Calculated properties

At the HSE06 level, CrNdSrO4 [I4mm] (remark: 4f levels left out) shows a theoretical smallest direct gap of 3.98 eV.